Relaxed structures from a DFT study of Si on C's site near the interface of SiO2 on the polar faces of 4H-SiC (model 3)

They can include metastable forms and reference structures, such as a clean host or a free molecule. Learned potentials proposed many of the starting structures, and made any amorphous part.

A periodic cell (C90H8O62Si120, charge +3, net moment 1 μB), relaxed in r2SCAN:
280
Lattice="11.0972 0 0 -0.4268 11.089 0 -0.2774 0.1456 26.3739" pbc="T T T"
Si 8.092 0.822 0.376
C 7.122 3.777 0.606
C 4.109 4.515 0.61
C 3.297 7.489 0.555
C 5.515 9.677 0.588
C 0.136 0.03 0.732
C 4.964 1.553 0.693
C 1.965 2.191 0.748
C 10.181 3.041 0.715
C 1.178 5.241 0.733
C 6.33 6.733 0.724
C 9.321 5.959 0.756
C 0.363 8.168 0.771
C 8.581 8.953 0.773
C 2.456 10.404 0.801
Si 3.694 2.801 1.26
Si 0.768 3.544 1.349
Si 8.85 4.242 1.288
Si 5.836 5.014 1.274
Si 2.877 5.767 1.266
Si 8.046 7.175 1.327
Si 5.012 7.947 1.255
Si 2.055 8.655 1.35
Si 4.206 10.9 1.27
Si 10.034 1.302 1.367
Si 6.584 2.157 1.373
Si -0.089 6.462 1.354
Si 10.278 9.438 1.405
Si 7.146 9.985 1.426
Si 1.698 0.543 1.618
C 9.774 1.282 3.228
C 6.722 2.042 3.223
C 3.73 2.776 3.174
C 0.767 3.507 3.229
C 8.864 4.238 3.185
C 5.872 4.99 3.17
C 2.897 5.746 3.174
C -0.084 6.464 3.236
C 8.034 7.219 3.21
C 5.029 7.958 3.163
C 2.059 8.673 3.24
C 4.188 10.895 3.182
C 10.202 9.428 3.273
C 7.184 10.148 3.253
C 1.641 0.546 3.403
Si 6.307 0.301 3.849
Si 8.456 2.523 3.834
Si 5.434 3.285 3.845
Si 2.473 4.024 3.842
Si 7.589 5.477 3.826
Si 4.595 6.231 3.819
Si 3.367 1.057 3.892
Si 0.358 1.806 3.935
Si 10.575 4.747 3.854
Si 1.623 6.956 3.868
Si 9.744 7.697 3.874
Si 6.732 8.411 3.864
Si 3.758 9.174 3.851
Si 0.793 9.888 3.944
Si 8.911 10.646 3.876
C 6.317 0.296 5.734
C 8.452 2.515 5.726
C 5.451 3.268 5.728
C 2.475 4.009 5.737
C 10.583 4.743 5.745
C 7.591 5.478 5.721
C 4.601 6.225 5.716
C 6.734 8.424 5.744
C 3.755 9.177 5.745
C 3.348 1.05 5.772
C 0.344 1.794 5.796
C 1.623 6.957 5.757
C 9.733 7.698 5.762
C 0.777 9.905 5.813
C 8.885 10.649 5.76
Si 1.63 0.553 6.415
Si 9.729 1.288 6.386
Si 6.738 2.026 6.351
Si 3.752 2.78 6.379
Si 0.772 3.523 6.395
Si 8.877 4.246 6.357
Si 5.879 4.995 6.353
Si 2.901 5.73 6.377
Si -0.082 6.469 6.389
Si 8.024 7.199 6.371
Si 5.025 7.939 6.374
Si 2.056 8.672 6.411
Si 10.16 9.416 6.415
Si 7.171 10.149 6.372
Si 4.187 10.894 6.385
C 6.731 2.022 8.229
C 8.881 4.252 8.236
C 5.873 4.992 8.236
C 1.616 0.557 8.301
C 9.727 1.283 8.258
C 3.743 2.777 8.255
C 0.772 3.52 8.279
C 2.894 5.729 8.266
C -0.079 6.478 8.278
C 8.025 7.204 8.251
C 5.019 7.935 8.259
C 2.047 8.677 8.297
C 10.156 9.422 8.301
C 7.168 10.141 8.256
C 4.173 10.893 8.263
Si 7.167 3.755 8.839
Si 11.001 0.058 8.938
Si 8.019 0.782 8.866
Si 5.015 1.536 8.877
Si 2.051 2.285 8.929
Si 10.157 3.005 8.882
Si 4.164 4.492 8.896
Si 1.193 5.243 8.922
Si 9.313 5.981 8.889
Si 6.32 6.715 8.876
Si 3.318 7.44 8.931
Si 8.456 8.915 8.926
Si 5.456 9.656 8.889
Si 2.469 10.401 8.923
Si 0.342 8.197 8.953
C 8.006 0.772 10.735
C 7.164 3.76 10.7
C -0.111 0.069 10.844
C 4.996 1.539 10.757
C 2.048 2.294 10.832
C 10.152 2.996 10.758
C 4.149 4.495 10.786
C 1.181 5.249 10.818
C 9.323 5.988 10.772
C 6.323 6.72 10.752
C 3.301 7.438 10.836
C 8.461 8.907 10.835
C 5.444 9.651 10.769
C 2.454 10.411 10.81
C 0.34 8.214 10.869
Si 6.722 2.03 11.293
Si 8.877 4.256 11.325
Si 5.874 4.994 11.323
Si 9.664 1.3 11.442
Si 0.739 3.527 11.429
Si 5.021 7.925 11.407
Si 7.152 10.142 11.396
Si 4.166 10.897 11.398
Si 1.605 0.568 11.454
Si 3.762 2.788 11.485
Si 2.873 5.712 11.495
Si -0.085 6.487 11.484
Si 8.023 7.166 11.454
Si 2.049 8.706 11.508
Si 10.148 9.444 11.532
C 6.72 2 13.1
C 8.911 4.256 13.142
C 5.862 4.991 13.135
C 1.606 0.597 13.329
C 0.711 3.526 13.3
C 5.029 7.882 13.274
C 7.142 10.109 13.26
C 4.185 10.884 13.268
C 9.615 1.303 13.357
C 2.868 5.682 13.445
C -0.059 6.494 13.398
C 8.034 7.112 13.376
C 2.081 8.731 13.432
C 3.798 2.787 13.455
C 10.155 9.467 13.485
Si 6.311 0.332 13.769
Si 3.358 1.03 13.935
Si 0.237 1.808 13.865
Si 8.275 2.667 13.887
Si 5.647 3.307 13.914
Si 10.511 4.77 13.916
Si 7.533 5.272 13.911
Si 4.632 6.144 13.894
Si 6.735 8.357 13.867
Si 9.715 7.694 14.044
Si 3.851 9.169 13.983
Si 8.769 10.67 14.017
Si 2.388 3.926 14.066
Si 1.653 7.011 14.061
Si 0.803 10.005 14.088
C 7.16 3.739 15.128
O 6.402 0.529 15.375
O 3.42 0.843 15.549
O 0.083 1.887 15.47
O 10.187 4.821 15.532
O 4.856 5.924 15.495
H 9.7 7.664 15.524
O 6.695 8.255 15.485
O 4.221 9.153 15.604
O 8.435 10.69 15.638
O 2.05 3.646 15.686
O 1.788 7.226 15.684
O 1.003 10.257 15.722
H 7.165 3.732 16.213
Si 7.075 11.109 16.447
Si 1.012 2.661 16.546
Si 5.538 8.749 16.517
Si 2.392 0.176 16.612
Si 10.5 4.889 17.125
Si 4.694 6.042 17.1
Si 1.855 6.772 17.245
O 1.704 1.458 17.348
O 6.291 9.957 17.291
O 7.821 1.274 17.383
O 0.011 3.446 17.537
O 0.561 5.908 17.477
O 3.154 5.864 17.492
O 5.184 7.536 17.515
O 5.498 4.869 17.838
O 2.707 10.537 17.825
O 9.31 5.469 18.051
O 1.823 7.862 18.434
Si 7.545 1.666 18.902
O 7.017 3.18 19.049
Si 5.704 4.105 19.249
O 10.491 7.649 19.418
Si 2.532 10.548 19.438
Si 9.58 6.293 19.451
O 6.472 0.665 19.611
O 8.969 1.503 19.651
O 4.435 3.192 19.671
Si 0.883 8.232 19.718
O 1.104 9.846 19.832
O 8.117 6.744 19.927
O 3.765 9.614 19.926
O 3.035 0.948 20.089
O 5.989 5.205 20.396
O 5.8 7.857 20.406
O 10.304 5.234 20.456
Si 6.739 6.595 20.735
Si 3.832 2.177 20.793
Si 4.731 8.909 20.999
Si 6.258 0.551 21.219
Si 9.098 1.55 21.243
O 1.334 7.637 21.174
O 5.049 1.526 21.659
O 9.482 3.021 21.712
O 5.571 10.118 21.696
O 10.215 0.499 21.77
O 2.915 3.017 21.829
Si 10.276 4.408 21.836
O 7.641 1.108 21.893
O 3.81 8.092 22.04
O 2.76 5.673 22.08
O 7.119 6.549 22.316
Si 2.453 7.253 22.272
O 0.639 4.138 22.444
Si 2.236 4.243 22.625
O 9.438 5.249 22.92
O 8.941 9.562 23.223
Si 9.632 11.018 23.257
Si 8.151 6.026 23.423
O 2.033 7.563 23.858
O 9.03 0.852 24.091
O -0.066 11.121 24.062
O 2.577 4.232 24.239
O 7.221 2.647 24.262
O 8.75 7.261 24.271
O 5.795 11.186 24.349
Si 8.19 8.739 24.385
Si 7.507 1.102 24.538
O 6.577 8.745 24.488
O 5.103 3.907 24.65
O 7.38 5.206 24.565
O 4.019 9.062 24.634
O 4.121 6.355 24.753
Si 3.21 7.694 25.002
Si 6.648 3.899 25.096
Si 3.836 4.786 25.099
Si 5.412 9.739 25.051
Si 0.889 0.413 25.523
O 1.403 1.993 25.722
O 8.667 9.402 25.786
O 1.814 10.575 25.756
H 4.72 1.718 25.97
H 9.966 3.161 25.993
H 0.848 5.368 26.009
H 9.074 6.139 26.039
H 6.084 6.859 26.004
H 0.074 8.327 26.047

A periodic cell (C90H8O62Si120, charge +3, net moment 1 μB), relaxed in r2SCAN:
280
Lattice="11.0972 0 0 -0.4268 11.089 0 -0.2774 0.1456 26.3739" pbc="T T T"
Si 8.115 0.801 0.396
C 7.137 3.754 0.612
C 4.113 4.515 0.615
C 3.283 7.489 0.558
C 5.477 9.638 0.598
C 0.128 0.059 0.731
C 4.972 1.545 0.697
C 1.973 2.201 0.747
C 10.222 3.095 0.726
C 1.187 5.266 0.739
C 6.324 6.727 0.727
C 9.315 5.984 0.758
C 0.348 8.189 0.775
C 8.572 8.984 0.759
C 2.442 10.413 0.804
Si 10.009 1.358 1.348
Si 3.696 2.804 1.268
Si 8.862 4.258 1.293
Si 5.836 5.009 1.283
Si 2.878 5.778 1.274
Si 8.031 7.196 1.333
Si 4.99 7.94 1.259
Si 4.189 10.891 1.275
Si 6.574 2.151 1.392
Si 0.779 3.574 1.356
Si -0.093 6.482 1.359
Si 2.042 8.665 1.354
Si 10.264 9.473 1.406
Si 7.088 10.018 1.41
Si 1.682 0.556 1.62
C 9.777 1.302 3.23
C 6.725 2.041 3.23
C 3.733 2.779 3.179
C 0.774 3.52 3.237
C 8.866 4.25 3.189
C 5.874 4.992 3.175
C 2.898 5.751 3.18
C -0.086 6.476 3.24
C 8.03 7.23 3.213
C 5.022 7.957 3.169
C 2.054 8.681 3.244
C 4.184 10.897 3.187
C 10.196 9.444 3.274
C 7.176 10.148 3.251
C 1.639 0.557 3.406
Si 8.461 2.532 3.839
Si 7.589 5.486 3.831
Si 4.593 6.236 3.827
Si 6.303 0.3 3.855
Si 3.363 1.06 3.897
Si 0.352 1.816 3.936
Si 5.432 3.29 3.853
Si 2.473 4.03 3.851
Si 10.577 4.756 3.858
Si 1.621 6.963 3.872
Si 9.74 7.711 3.875
Si 6.726 8.421 3.867
Si 3.753 9.177 3.856
Si 0.787 9.899 3.946
Si 8.901 10.663 3.868
C 6.314 0.302 5.739
C 8.45 2.524 5.731
C 5.451 3.274 5.733
C 2.476 4.016 5.744
C 10.583 4.751 5.75
C 7.59 5.485 5.725
C 4.6 6.229 5.723
C 6.731 8.43 5.748
C 3.752 9.182 5.75
C 3.346 1.056 5.776
C 0.344 1.802 5.801
C 1.622 6.964 5.761
C 9.73 7.707 5.763
C 0.775 9.913 5.816
C 8.88 10.658 5.757
Si 1.628 0.561 6.419
Si 9.728 1.295 6.387
Si 6.737 2.031 6.356
Si 3.751 2.784 6.385
Si 0.771 3.529 6.4
Si 8.877 4.254 6.361
Si 5.879 5.001 6.359
Si 2.9 5.736 6.384
Si -0.084 6.477 6.392
Si 8.022 7.207 6.374
Si 5.024 7.944 6.38
Si 2.053 8.679 6.415
Si 10.156 9.426 6.415
Si 7.17 10.155 6.375
Si 4.184 10.899 6.39
C 6.729 2.027 8.233
C 8.879 4.258 8.24
C 5.871 4.997 8.241
C 1.615 0.564 8.305
C 9.725 1.289 8.261
C 3.741 2.782 8.26
C 0.77 3.526 8.283
C 2.892 5.736 8.271
C -0.082 6.485 8.281
C 8.023 7.21 8.255
C 5.017 7.941 8.264
C 2.044 8.684 8.301
C 10.153 9.429 8.303
C 7.166 10.147 8.259
C 4.171 10.899 8.267
Si 7.165 3.76 8.844
Si 10.999 0.064 8.941
Si 8.018 0.788 8.87
Si 5.013 1.542 8.882
Si 2.049 2.291 8.934
Si 10.156 3.011 8.885
Si 4.162 4.498 8.901
Si 1.191 5.25 8.926
Si 9.311 5.987 8.892
Si 6.319 6.721 8.881
Si 3.315 7.446 8.936
Si 8.454 8.921 8.929
Si 5.454 9.662 8.893
Si 2.466 10.407 8.928
Si 0.339 8.204 8.956
C 8.003 0.777 10.739
C 7.162 3.765 10.704
C -0.114 0.074 10.847
C 4.994 1.544 10.762
C 2.046 2.3 10.836
C 10.15 3.002 10.762
C 4.146 4.501 10.791
C 1.178 5.254 10.822
C 9.321 5.993 10.776
C 6.32 6.725 10.756
C 3.298 7.444 10.841
C 8.458 8.912 10.838
C 5.442 9.657 10.773
C 2.452 10.416 10.815
C 0.337 8.22 10.873
Si 6.719 2.035 11.298
Si 8.874 4.261 11.328
Si 5.871 5 11.327
Si 9.661 1.306 11.445
Si 0.737 3.532 11.433
Si 5.018 7.93 11.412
Si 7.15 10.147 11.4
Si 4.164 10.902 11.403
Si 1.602 0.574 11.458
Si 3.759 2.793 11.49
Si 2.87 5.717 11.5
Si -0.088 6.493 11.488
Si 8.02 7.171 11.458
Si 2.046 8.711 11.513
Si 10.145 9.45 11.536
C 6.717 2.005 13.104
C 8.908 4.261 13.145
C 5.859 4.995 13.139
C 1.603 0.601 13.333
C 0.708 3.531 13.304
C 5.026 7.886 13.279
C 7.139 10.113 13.264
C 4.182 10.889 13.273
C 9.612 1.308 13.36
C 2.864 5.687 13.45
C -0.062 6.499 13.401
C 8.031 7.116 13.379
C 2.078 8.735 13.437
C 3.795 2.791 13.461
C 10.152 9.472 13.488
Si 6.309 0.336 13.774
Si 3.354 1.034 13.941
Si 0.234 1.813 13.868
Si 8.272 2.673 13.891
Si 5.644 3.312 13.919
Si 10.508 4.775 13.919
Si 7.531 5.277 13.915
Si 4.628 6.149 13.898
Si 6.732 8.362 13.871
Si 9.712 7.699 14.048
Si 3.848 9.174 13.988
Si 8.767 10.674 14.02
Si 2.384 3.931 14.072
Si 1.649 7.016 14.065
Si 0.8 10.009 14.092
C 7.157 3.745 15.132
O 6.401 0.533 15.38
O 0.08 1.89 15.473
O 10.182 4.827 15.534
O 4.853 5.93 15.499
H 9.698 7.67 15.528
O 6.693 8.258 15.489
O 3.415 0.845 15.555
O 4.219 9.156 15.609
O 8.434 10.692 15.641
O 2.044 3.65 15.691
O 1.779 7.228 15.688
O 0.996 10.261 15.726
H 7.162 3.737 16.218
Si 5.536 8.752 16.521
Si 7.074 11.113 16.451
Si 2.385 0.179 16.617
Si 1.006 2.665 16.55
Si 10.492 4.892 17.127
Si 4.69 6.045 17.104
Si 1.849 6.774 17.25
O 6.29 9.96 17.294
O 7.825 1.277 17.385
O 1.699 1.462 17.352
O 0 3.447 17.538
O 0.558 5.904 17.483
O 3.15 5.869 17.495
O 5.183 7.538 17.52
O 5.491 4.869 17.838
O 2.696 10.535 17.829
O 9.3 5.477 18.048
O 1.813 7.863 18.438
Si 7.546 1.67 18.904
O 7.012 3.182 19.047
Si 5.696 4.101 19.247
O 10.482 7.645 19.426
Si 2.526 10.543 19.442
Si 9.578 6.284 19.456
O 6.472 0.665 19.607
O 8.97 1.516 19.653
O 4.428 3.184 19.664
Si 0.875 8.227 19.724
O 1.101 9.841 19.843
O 3.765 9.611 19.923
O 8.119 6.721 19.958
O 3.028 0.943 20.092
O 5.973 5.2 20.397
O 10.32 5.212 20.434
O 5.8 7.852 20.413
Si 6.729 6.582 20.748
Si 3.828 2.172 20.791
Si 4.729 8.907 21
Si 6.256 0.55 21.215
Si 9.095 1.554 21.247
O 1.327 7.626 21.177
O 5.046 1.522 21.655
O 9.483 3.021 21.727
O 5.571 10.117 21.693
O 10.206 0.497 21.774
O 2.914 3.015 21.828
Si 10.283 4.407 21.827
O 7.636 1.111 21.885
O 3.802 8.093 22.039
O 2.766 5.669 22.082
O 7.089 6.527 22.334
Si 2.45 7.249 22.273
O 0.642 4.14 22.447
Si 2.239 4.241 22.627
O 9.445 5.276 22.887
O 8.953 9.541 23.219
Si 9.624 11.008 23.257
Si 8.149 6.015 23.42
O 2.024 7.554 23.858
O 9 0.813 24.094
O -0.076 11.138 24.065
O 2.584 4.227 24.24
O 7.204 2.618 24.271
O 8.733 7.252 24.274
Si 8.186 8.734 24.381
O 5.766 11.178 24.368
O 6.575 8.753 24.502
Si 7.489 1.076 24.568
O 7.418 5.169 24.57
O 4.005 9.053 24.627
O 5.113 3.917 24.655
O 4.116 6.355 24.759
Si 3.198 7.69 25.005
Si 6.657 3.881 25.1
Si 3.839 4.787 25.102
Si 5.393 9.73 25.065
Si 0.877 0.428 25.527
O 1.409 2.006 25.727
O 8.686 9.384 25.782
O 1.804 10.59 25.759
H 4.723 1.719 25.974
H 9.991 3.205 26.003
H 0.854 5.387 26.015
H 9.069 6.163 26.042
H 6.08 6.855 26.006
H 0.059 8.348 26.052

A periodic cell (C90H8O62Si120, charge +4), relaxed in r2SCAN:
280
Lattice="11.0972 0 0 -0.4268 11.089 0 -0.2774 0.1456 26.3739" pbc="T T T"
Si 8.063 0.879 0.327
C 7.095 3.797 0.595
C 4.097 4.517 0.603
C 3.316 7.493 0.554
C 5.588 9.751 0.568
C 4.939 1.572 0.688
C 1.946 2.181 0.748
C 10.098 2.958 0.691
C 1.156 5.205 0.726
C 6.337 6.745 0.716
C -0.268 11.086 0.732
C 9.322 5.934 0.75
C 0.383 8.142 0.766
C 8.602 8.941 0.773
C 2.479 10.394 0.8
Si 3.674 2.8 1.248
Si 0.743 3.5 1.341
Si 8.82 4.223 1.278
Si 5.821 5.021 1.261
Si 2.869 5.755 1.257
Si -0.089 6.44 1.348
Si 8.057 7.16 1.319
Si 5.035 7.954 1.252
Si 2.072 8.646 1.346
Si 4.222 10.917 1.264
Si 10.053 1.215 1.38
Si 6.57 2.158 1.354
Si 10.304 9.405 1.403
Si 7.213 9.97 1.451
Si 1.718 0.525 1.613
C 9.769 1.26 3.224
C 6.715 2.043 3.216
C 3.723 2.773 3.17
C 0.753 3.491 3.219
C 8.859 4.226 3.177
C 5.867 4.992 3.162
C 2.891 5.74 3.166
C -0.084 6.452 3.232
C 8.038 7.212 3.206
C 5.037 7.964 3.156
C 2.064 8.666 3.238
C 4.194 10.893 3.178
C 10.209 9.413 3.274
C 7.196 10.151 3.259
C 1.645 0.536 3.401
Si 6.307 0.305 3.845
Si 8.446 2.513 3.823
Si 5.428 3.282 3.835
Si 2.466 4.017 3.831
Si 10.568 4.736 3.847
Si 7.583 5.469 3.818
Si 4.591 6.227 3.809
Si 3.76 9.175 3.847
Si 3.368 1.055 3.888
Si 0.36 1.791 3.93
Si 1.621 6.949 3.863
Si 9.747 7.684 3.873
Si 6.737 8.402 3.862
Si 0.799 9.879 3.943
Si 8.923 10.628 3.889
C 6.319 0.292 5.731
C 8.452 2.507 5.72
C 5.449 3.265 5.723
C 2.47 4.004 5.73
C 10.581 4.735 5.741
C 7.59 5.471 5.716
C 4.598 6.222 5.709
C 6.736 8.42 5.742
C 3.756 9.173 5.742
C 3.348 1.045 5.769
C 0.343 1.785 5.793
C 1.621 6.952 5.754
C 9.733 7.69 5.761
C 0.779 9.898 5.813
C 8.889 10.639 5.766
Si 6.736 2.023 6.345
Si 5.877 4.99 6.346
Si 1.632 0.547 6.411
Si 9.729 1.282 6.384
Si 3.751 2.775 6.373
Si 0.769 3.517 6.389
Si 8.876 4.239 6.35
Si 2.9 5.724 6.371
Si -0.081 6.46 6.386
Si 8.026 7.191 6.367
Si 5.025 7.934 6.37
Si 2.058 8.665 6.408
Si 10.164 9.407 6.416
Si 7.172 10.144 6.372
Si 4.188 10.89 6.381
C 6.73 2.018 8.226
C 8.88 4.247 8.233
C 5.871 4.988 8.232
C 1.616 0.552 8.3
C 9.726 1.278 8.258
C 3.741 2.773 8.252
C 0.77 3.514 8.276
C 2.893 5.725 8.262
C -0.08 6.472 8.276
C 8.024 7.199 8.25
C 5.019 7.93 8.257
C 2.047 8.672 8.296
C 10.157 9.415 8.303
C 7.167 10.136 8.256
C 4.173 10.889 8.261
Si 7.167 3.75 8.836
Si 11.002 0.052 8.938
Si 8.019 0.777 8.866
Si 5.014 1.531 8.874
Si 2.051 2.279 8.928
Si 10.157 2.999 8.881
Si 4.164 4.486 8.894
Si 1.194 5.237 8.921
Si 9.314 5.974 8.887
Si 6.321 6.709 8.875
Si 3.319 7.433 8.929
Si 8.457 8.909 8.927
Si 5.456 9.65 8.889
Si 2.469 10.396 8.922
Si 0.344 8.19 8.954
C 8.004 0.768 10.735
C 7.163 3.757 10.698
C -0.113 0.065 10.845
C 4.994 1.536 10.755
C 2.047 2.291 10.832
C 10.15 2.992 10.759
C 4.147 4.492 10.785
C 1.18 5.245 10.818
C 9.323 5.985 10.773
C 6.322 6.717 10.751
C 3.3 7.434 10.835
C 8.46 8.903 10.837
C 5.443 9.647 10.769
C 2.453 10.408 10.81
C 0.339 8.211 10.871
Si 6.718 2.03 11.295
Si 8.873 4.255 11.327
Si 5.87 4.993 11.325
Si 9.66 1.298 11.446
Si 0.736 3.525 11.433
Si 5.018 7.923 11.411
Si 7.149 10.139 11.4
Si 4.163 10.895 11.401
Si 1.602 0.567 11.458
Si 3.759 2.787 11.488
Si 2.87 5.71 11.499
Si -0.087 6.485 11.489
Si 8.02 7.164 11.459
Si 2.047 8.704 11.512
Si 10.146 9.442 11.538
C 6.72 1.996 13.101
C 8.912 4.25 13.144
C 5.863 4.986 13.136
C 1.606 0.594 13.331
C 0.711 3.523 13.302
C 5.029 7.876 13.277
C 7.142 10.103 13.264
C 4.186 10.881 13.27
C 9.614 1.298 13.359
C 2.867 5.677 13.447
C -0.057 6.49 13.402
C 8.036 7.105 13.38
C 2.083 8.728 13.432
C 3.799 2.783 13.456
C 10.156 9.464 13.489
Si 6.309 0.33 13.778
Si 3.356 1.028 13.943
Si 0.235 1.807 13.874
Si 8.269 2.668 13.897
Si 5.645 3.306 13.921
Si 10.508 4.768 13.927
Si 7.53 5.269 13.921
Si 4.63 6.141 13.905
Si 6.732 8.355 13.877
Si 3.85 9.168 13.991
Si 8.766 10.667 14.028
Si 2.385 3.924 14.075
Si 1.654 7.012 14.071
Si 9.714 7.692 14.055
Si 0.803 10.004 14.098
C 7.156 3.739 15.134
O 6.407 0.532 15.38
O 0.08 1.888 15.476
O 10.176 4.814 15.537
O 4.86 5.916 15.5
H 9.698 7.662 15.534
O 6.693 8.25 15.491
O 3.422 0.841 15.553
O 4.224 9.154 15.606
O 8.432 10.69 15.645
O 2.049 3.642 15.688
O 1.798 7.233 15.687
O 1.007 10.256 15.727
H 7.159 3.732 16.22
Si 5.536 8.746 16.527
Si 7.073 11.11 16.461
Si 2.396 0.174 16.622
Si 1.01 2.66 16.555
Si 10.497 4.89 17.133
Si 4.692 6.035 17.11
Si 1.858 6.775 17.252
O 6.287 9.956 17.296
O 7.818 1.274 17.395
O 1.704 1.456 17.351
O 0.013 3.449 17.542
O 0.557 5.915 17.459
O 3.151 5.856 17.489
O 5.178 7.532 17.519
O 5.499 4.867 17.846
O 2.715 10.539 17.832
O 9.311 5.47 18.059
O 1.829 7.861 18.441
Si 7.543 1.669 18.916
O 7.021 3.184 19.055
Si 5.71 4.109 19.262
O 10.497 7.65 19.417
Si 2.535 10.553 19.447
Si 9.575 6.303 19.457
O 6.477 0.669 19.634
O 8.964 1.501 19.666
O 4.442 3.197 19.686
Si 0.885 8.237 19.723
O 1.105 9.851 19.831
O 8.11 6.768 19.909
O 3.766 9.618 19.934
O 3.042 0.953 20.096
O 5.999 5.213 20.404
O 5.795 7.863 20.406
O 10.28 5.247 20.476
Si 6.744 6.608 20.732
Si 3.836 2.181 20.806
Si 4.73 8.912 21.007
Si 6.258 0.551 21.24
O 1.335 7.648 21.181
Si 9.103 1.552 21.256
O 5.053 1.531 21.677
O 9.473 3.024 21.724
O 5.57 10.118 21.711
O 10.231 0.505 21.765
O 2.916 3.021 21.838
Si 10.266 4.412 21.85
O 7.646 1.101 21.932
O 2.755 5.679 22.085
O 3.814 8.097 22.053
O 7.143 6.572 22.309
Si 2.454 7.261 22.277
O 0.635 4.14 22.442
Si 2.23 4.248 22.625
O 9.434 5.235 22.953
O 8.94 9.583 23.224
Si 9.66 11.025 23.251
Si 8.155 6.041 23.429
O 2.045 7.578 23.866
O 9.085 0.89 24.093
O -0.037 11.093 24.055
O 7.249 2.69 24.236
O 2.565 4.242 24.242
O 8.77 7.272 24.277
O 5.838 11.202 24.316
Si 8.202 8.748 24.38
Si 7.54 1.138 24.461
O 6.588 8.743 24.465
O 5.094 3.9 24.639
O 7.349 5.247 24.57
O 4.042 9.077 24.657
O 4.132 6.358 24.75
Si 3.229 7.703 24.998
Si 5.447 9.76 25.022
Si 6.639 3.922 25.082
Si 3.832 4.789 25.09
Si 0.91 0.398 25.513
O 1.401 1.977 25.712
O 8.652 9.425 25.786
O 1.83 10.557 25.758
H 4.706 1.724 25.965
H 9.918 3.095 25.971
H 0.833 5.34 26
H 9.075 6.118 26.033
H 6.091 6.863 25.995
H 0.094 8.305 26.042
